Computed values

complex of Ni_Mo and a nearby H adatom in unsupported monolayer 2H-MoS2
functional: HSE06 hybrid DFT
remark: such sites, shapes and spins missed their lab check
distance from the Ni atom to its nearest neighbour, S (charge +1): 2.20 Å
Bader charge of the Ni atom (charge +1): 0.52 e
distance from the H atom to its nearest neighbour, S (charge +1): 1.35 Å
height of the H atom above the sheet's outer atomic plane (charge +1): 1.18 Å
Bader charge of the H atom (charge +1): 0.03 e
net spin moment (charge 0): 1 μB